Calculated properties

amorphous HfO<sub>2</sub> with 6.7×10¹⁴ OH/cm², reaction O-H* + ZrCp(NMe2)3 → O-Zr(C5H5)(NMe2)2* + HNMe2 (ZrCp(NMe2)3 = (cyclopentadienyl)tris(dimethylamido)zirconium), 1.19 nm² cell by r²SCAN+rVV10 (remark: one patch of a glass that a learned potential made) → d_Zr-O (new bond, product state) 2.26 angstrom
an isolated pair of neutral Hg atoms, lowest electronic state found, relative to the separate atoms by scalar-relativistic MP2 (remark: not checked against measurements) → energy relative to the separated atoms at R = 2.4 Å 0.944 eV, energy relative to the separated atoms at R = 2.6 Å 0.310 eV, energy relative to the separated atoms at R = 2.8 Å 0.044 eV, energy relative to the separated atoms at R = 3 Å -0.064 eV
a-InGaZnO (In:Ga:Zn = 1:2:1), O vacancy (charge +1; the missing O was bonded to 3 Ga; nearest metals Ga at 1.7 Å, Ga at 2.7 Å, Ga at 3.2 Å, Zn at 3.3 Å and Zn at 3.4 Å) by LAK on r²SCAN geometries (remark: not checked against measurements; a learned potential made the glass; this form is never the stable one in HSE06) → standard deviation of the full EPR spectrum due to In, Ga and H hyperfine splittings 156.7 mT, root-mean-square width of the entire electron spin resonance spectrum arising from indium, gallium and hydrogen hyperfine interactions (neglecting the nucleus that broadens it most) 8.2 mT, PR_spin (fraction of cell, ≈170 atoms) 0.021
gas-phase reaction ReCp(CO)2(N2) → ReCp(CO)(N2) + CO by ωB97M(2)//PBE0-D3(BJ) (remark: not checked against measurements; a ground state's spin is unsure) → BDE at 298 K 283.7 kJ mol⁻¹
amorphous indium-gallium oxide (3:1 In:Ga), Ga atom (with a share of the trapped electrons; neighbours O at 1.82, 1.88 and 2.00 Å; H at 1.55 Å; nearest metal Ga at 2.76 Å; 1.55 Å from the defect) at an O vacancy holding one H (charge -1; as H on metal; the missing O was bonded to 1 In and 2 Ga; nearest metals Ga at 1.7 Å, Ga at 1.9 Å, In at 2.0 Å, In at 3.2 Å and Ga at 3.2 Å) by r²SCAN ΔSCF (remark: not checked against measurements; a learned potential made the glass; it may ionize in a larger cell; metals trap two of the electrons, and in HSE06 such forms are almost never as stable as charge +1; without the cell's charged background, about 0.2 eV higher per unit of positive charge) → Ga 2p chemical shift in binding energy, referenced to the average of all Ga sites in the defect-free film -0.09 eV
elementary step CH<sub>3</sub>CNHCH<sub>3</sub>* → CH<sub>3</sub>CNHCH<sub>2</sub>* + H* at the Ni/Si-terminated (111) surface of NiSi by harmonic transition-state theory on r²SCAN+rVV10//rev-vdW-DF2 (remark: the same calculation in rev-vdW-DF2 missed its lab check on barriers) → log10(k<sub>1</sub>/s⁻¹), forward step, T = 200 °C -3.1, log10(k<sub>1</sub>/s⁻¹), forward step, T = 300 °C -0.3, log10(k<sub>1</sub>/s⁻¹), forward step, T = 400 °C 1.7, log10 of the backward rate constant in site⁻¹ s⁻¹ at 300 °C and unit coverages -1.9
low-density a-InGaZnO<sub>4</sub> (ρ = 5.24 g/cm³), O atom (bonded to 2 In and 1 Ga; 2.55 Å from the defect) at an O vacancy holding one H (charge +1; as H on metal; the missing O was bonded to 1 In and 2 Zn; nearest metals Zn at 1.8 Å, In at 2.2 Å, Zn at 2.9 Å, Ga at 3.1 Å and Ga at 3.2 Å) by r2SCAN (remark: not checked against measurements; a learned potential made the glass; without the cell's charged background, about 0.2 eV higher per unit of positive charge; with the core hole its sign may differ) → initial-state oxygen 1s core-electron binding energy minus its mean value in the film without defects 0.24 eV, initial-state oxygen 1s core-electron binding energy minus that of the same atom without the defect 0.36 eV
neutral F atom interacting with a neutral Sb atom in vacuum, lowest electronic state found, head-on collision, by centre-of-mass energy by scalar-relativistic Hartree-Fock (remark: not checked against measurements) → distance of closest approach r<sub>0</sub> at E = 1 eV 1.540 angstrom, distance of closest approach r<sub>0</sub> at E = 3 eV 1.475 angstrom, distance of closest approach r<sub>0</sub> at E = 10 eV 1.345 angstrom, distance of closest approach r<sub>0</sub> at E = 30 eV 1.175 angstrom, distance of closest approach r<sub>0</sub> at E = 100 eV 0.949 angstrom, distance of closest approach r<sub>0</sub> at E = 300 eV 0.707 angstrom
aqueous half-reaction [Co(NH3)(H2O)5]³⁺ + e⁻ ⇌ [Co(NH3)(H2O)5]²⁺ by r²SCAN-D4/SMD//B3LYP-D4 with 12 explicit outer waters (remark: the method's mean absolute error on like measurements is 0.30 V) → E°_red (vs. SHE) 0.94 V
amorphous Ta2O5 with 4.7 OH per nm², reaction [C6H5N]H* + Ru(EtCp)2 → [C6H5N]Ru(EtCp)* + EtCpH (Ru(EtCp)2 = bis(ethylcyclopentadienyl)ruthenium) at a full inhibitor layer of aniline (bound by aniline + OH* → C6H6N* + H2O; 3.9 per nm²), 1.27 nm² cell, gas at 10 Pa by transition-state theory on optB88-vdW//r²SCAN+rVV10 (remark: not checked against measurements; a higher saddle may lie on the way; a spectator ligand has slipped on or left its metal; an unconfirmed saddle; one patch of a glass that a learned potential made; the separated products may be too high; the slab has a lower form; with estimated vibrations) → common logarithm of the net per-site reaction rate in s⁻¹ at 150 °C, competition from other reactions ignored -35.6, common logarithm of the net per-site reaction rate in s⁻¹ at 250 °C, competition from other reactions ignored -29.3, common logarithm of the net per-site reaction rate in s⁻¹ at 350 °C, competition from other reactions ignored -24.9
slab model of the antipolar orthorhombic Pbca ZrO<sub>2</sub> (010) surface (free-standing, 5 cation layers), indexed on a 10.1 × 5.3 × 5.1 Å cell, bare by r²SCAN+rVV10 (remark: not checked against measurements; the k-mesh can miss a band edge) → electron affinity (EA) based on the bulk conduction band edge, averaged over the top and bottom surfaces 4.58 eV
diamond-structure Si (Fd-3m) in which N replaces 1.85% of the atoms (N_N = 9.2×10²⁰ cm⁻³), periodic array of neutral dopants, at the undoped r2SCAN lattice, site symmetry 3m, no spin-orbit coupling by r2SCAN (remark: not checked against measurements; another form is close in energy, and other methods may prefer it) → M<sub>tot</sub> per dopant 0.97 μB, magnetic moment of the nitrogen atom 0.07 μB, magnetic moment μ<sub>NN</sub> on the neighbors of N 0.23 μB
GaAs, Mo at an interstitial site, neutral, 1e20 defects/cm³ by r²SCAN + T-matrix and Boltzmann transport (remark: this method missed its lab check) → mode-averaged phonon-defect scattering rate at 0.5 THz with only the interatomic force constants (IFCs) perturbed 0.034 ns⁻¹, mode-averaged phonon-defect scattering rate at 1 THz with only the interatomic force constants (IFCs) perturbed 0.77 ns⁻¹, mode-averaged phonon-defect scattering rate at 1.5 THz with only the interatomic force constants (IFCs) perturbed 14 ns⁻¹, mode-averaged phonon-defect scattering rate at 2 THz with only the interatomic force constants (IFCs) perturbed 120 ns⁻¹, mode-averaged phonon-defect scattering rate at 3 THz with only the interatomic force constants (IFCs) perturbed 99 ns⁻¹, mode-averaged phonon-defect scattering rate at 4 THz with only the interatomic force constants (IFCs) perturbed 67 ns⁻¹
fluorinated wurtzite ZnO (10-10) surface with an F coverage of 11.9 nm⁻², reaction Zn* + F* + H2O(g) → Zn(OH)* + HF(g) at a top Zn atom (originally bonded to 4 F and 1 O), 1.34 nm² cell by r²SCAN+rVV10 (remark: not checked against measurements; the surface is metastable, as it has a lower form) → energy change on ligand uptake 0.01 eV
reaction TaI<sub>2</sub>* + H* → TaI* + HI* on Al-terminated Al<sub>3</sub>Ta(110) by RPBE//rev-vdW-DF2 (remark: this method puts whole depositions too far uphill) → reaction energy with each species adsorbed separately 1.74 eV
F⁻-induced Si-O bond rupture with NH<sub>4</sub>⁺ present in the Si(OSiH<sub>3</sub>)(OH)<sub>2</sub>-OSiH<sub>3</sub> cluster model of SiO<sub>2</sub> in aqueous media, 3 further explicit waters, etchant at 1 mol/L, its parts already together, associative path by PBE0-D3(BJ)/SMD//B3LYP-D4 (remark: this method missed its lab check) → ΔG‡(25 °C, largest rise from reactants or any earlier minimum) 65.0 kJ mol⁻¹, log10 of the Eyring rate constant per bond (s⁻¹) at 25 °C and 1 M preassociated etchant 1.4
SiOCH, modeled as methylated amorphous SiO<sub>2</sub> with 2.8 Si-CH<sub>3</sub> and 1.4 OH per nm², reaction Mo(PhEt)2 → Mo(PhEt)* + PhEt (Mo(PhEt)2 = bis(ethylbenzene)molybdenum), 1.45 nm² cell, gas at 10 Pa by transition-state theory on HSE06-D3(BJ)//r²SCAN+rVV10 (remark: r2SCAN+rVV10 missed its lab check on sticking probabilities; a higher saddle may lie on the way; a lower path may exist; an approximate top, which may be no true saddle; one patch of a glass that a learned potential made; the saddle covers only part of the step; the saddle may be that of another motion; the slab may have a lower form; with estimated vibrations) → common logarithm of the net per-site reaction rate in s⁻¹ at 150 °C, competition from other reactions ignored -23.8, common logarithm of the net per-site reaction rate in s⁻¹ at 250 °C, competition from other reactions ignored -19.0, common logarithm of the net per-site reaction rate in s⁻¹ at 350 °C, competition from other reactions ignored -15.7, common logarithm of the net per-site reaction rate in s⁻¹ at 450 °C, competition from other reactions ignored -13.4
AlH<sub>2</sub>(N(CH<sub>3</sub>)<sub>2</sub>) surface species on Mo(110) by RPBE//rev-vdW-DF2 (remark: the same calculation in rev-vdW-DF2 missed its lab check) → energy of adsorption (negative = exothermic) -1.98 eV, E<sub>f</sub> (vs. Al(s), CH<sub>4</sub>(g), NH<sub>3</sub>(g), H<sub>2</sub>(g)) 0.78 eV
clean (111) surface of iridium, C atom (in C14H17Ru; bonded to 2 H and 2 C; one of 2 alike) of the adsorbed product of the step Ru(EtCp)2 → C14H17Ru* + H* (Ru(EtCp)2 dissociates at a C-H bond of an ethyl's CH3), coverage 0.98 per nm² by r²SCAN on r²SCAN+rVV10 geometries (remark: the product may have lower forms) → ground-state Bader charge of C -0.01 e, Bader charge of C with the core hole (hole charge included) -1.07 e, gain in QTAIM electron population of the adsorbate due to the core hole (exaggerates the charge transfer) 0.45, range of initial-state C 1s core-level shifts among like atoms (max − min) 0.10 eV
RuAl in #221, vacancy-assisted Sn migration, on Al's site, paired with a vacancy of Al by RPBE on r²SCAN geometries (remark: not checked against measurements; a structure wasn't relaxed in its final electronic state; activation energies built on it missed their lab check) → migration barrier in all three dimensions 3.06 eV, highest transition-state energy among the impurity hops, referenced to the ground-state impurity–vacancy complex 2.99 eV
gas-phase dissociative ionization e⁻ + MoCp2Br2 → MoCpBr2 + Cp⁺ + 2 e⁻ by B2GP-PLYP-D3(BJ)//ωB97X-D3(BJ) (remark: not checked against measurements) → thermodynamic threshold energy at 0 K 11.44 eV
the reaction NCCHO* → HCO* + CN* on Cu(111) by r²SCAN+rVV10//rev-vdW-DF2 (remark: not checked against measurements) → reaction energy with each species adsorbed separately 0.03 eV
neutral complex [TiO(C<sub>3</sub>H<sub>2</sub>O<sub>4</sub>)(H<sub>2</sub>O)<sub>3</sub>] in water, distorted octahedral, singlet, ligand bound by 2 carboxyl O; ligand, in any protonation state: malonate by ωB97M-V/SMD//B3LYP-D4 with no outer waters → ε<sub>HOMO</sub> -10.166 eV, LUMO energy (may be a diffuse state) 0.431 eV, implicit-solvent free energy of solvation -258.3 kJ mol⁻¹, electric dipole moment (μ) 18.73 D
AlN, B replacing N, charge -2 by r²SCAN + T-matrix (remark: not checked against measurements; the defect's scattering is probably a little low; a weak resonance can come from the cell's size; the change in the bonds probably reaches beyond the atoms calculated) → frequency of resonant phonon scattering 3.1 THz
β-ZrF4(-111), reaction Zr* + 4 F* + pyridine(g) → Zr vacancy + ZrF4(py)(g) (py = pyridine) at a top Zr atom (originally bonded to 6 F), 1.80 nm² cell by rev-vdW-DF2//r²SCAN+rVV10 (remark: not checked against measurements) → overall reaction energy, normalised to the number of atoms removed 1.02 eV
gaseous GaCl(OiPr), name: chloro(isopropoxo)gallium by r²SCAN-D4//ωB97X-D3(BJ) (remark: not checked against measurements; the ion is at best metastable) → adiabatic IE 7.52 eV
neutral As atom interacting with a neutral I atom in vacuum, lowest electronic state found, head-on collision, by centre-of-mass energy by scalar-relativistic CCSD(T) (remark: not checked against measurements) → distance of closest approach r<sub>0</sub> at E = 1 eV 1.985 angstrom, distance of closest approach r<sub>0</sub> at E = 3 eV 1.892 angstrom, distance of closest approach r<sub>0</sub> at E = 10 eV 1.708 angstrom, distance of closest approach r<sub>0</sub> at E = 30 eV 1.473 angstrom, distance of closest approach r<sub>0</sub> at E = 100 eV 1.172 angstrom, distance of closest approach r<sub>0</sub> at E = 300 eV 0.915 angstrom
V_Ga point defect in a suspended GaSe monolayer by rev-vdW-DF2 (remark: not checked against measurements) → E^f[X^0] with μ_Ga fixed at bulk elemental Ga 2.62 eV, formation energy in charge state 0 with the chemical potentials at the Ga-rich limit 2.62 eV, formation energy in charge state 0 with the chemical potentials at the Se-rich limit 1.56 eV
LaPd<sub>2</sub>Ga<sub>2</sub> in #129, r2SCAN structure by r2SCAN (remark: a lower, magnetic state may exist) → Sharvin conductance per unit area through the (001) plane 0.291 ×10¹⁵ S/m², Sharvin conductance per unit area through the (100) plane 0.698 ×10¹⁵ S/m², Sharvin conductance per unit area through the (110) plane 0.665 ×10¹⁵ S/m², Sharvin conductance per unit area through the (101) plane 0.657 ×10¹⁵ S/m², Sharvin conductance per unit area through the (111) plane 0.643 ×10¹⁵ S/m²
Al<sub>3</sub>Sc in #221, Co replacing Al by PBEsol on r²SCAN geometries → local magnetic moment on Co 0.0 μB
O-deficient, Sm-doped monoclinic HfO<sub>2</sub> (P21/c), 18.8% of cation sites holding Sm and 4.69% of O sites empty for charge neutrality, stress-free, one quasi-random Hf26Sm6O61 cell by HSE06 (remark: not checked against measurements) → shortest pseudocubic lattice parameter 5.223 angstrom, pseudocubic lattice parameter b<sub>pc</sub>, with a<sub>pc</sub> ≤ b<sub>pc</sub> ≤ c<sub>pc</sub> 5.226 angstrom, longest pseudocubic lattice parameter 5.359 angstrom
the aqueous cleavage of the Zr-O bond of ZrF3-OZr(OH)3 (a cluster model of ZrO2) by H2O2 (keeping its O-O bond), 3 further explicit waters, etchant at 1 mol/L, a path on which the metal first binds the new group by r²SCAN-D4/SMD//B3LYP-D4 (remark: this method missed its lab check; the metal has fewer neighbors than in many solids, so may react far more easily than its film; the metal may hold too few waters; ωB97M-V's barriers on metals are below measured ones; forms with a further bridge, which can be much lower, were left out) → ΔG‡(25 °C, largest rise from reactants or any earlier minimum) 45.3 kJ mol⁻¹, log10 of the pseudo-first-order Eyring rate constant per bond in s⁻¹ at 25 °C and 1 mol/L etchant 4.9